Simulation summary

r2SCAN+rVV10 predicts that LaNi2Al3 (space group P6/mmm) has an Al EFG Vzz of -1.65 10²¹ V/m², an Al quadrupolar asymmetry parameter ηQ of 0.36 and a ²⁷Al NQR frequency (±3/2 ↔ ±5/2) of 1.71 MHz.
r2SCAN+rVV10 gives LaAlGe (space group I41md) an Al EFG Vzz of -0.84 10²¹ V/m², an Al quadrupolar asymmetry parameter ηQ of 0.39 and a ²⁷Al NQR frequency (±3/2 ↔ ±5/2) of 0.86 MHz.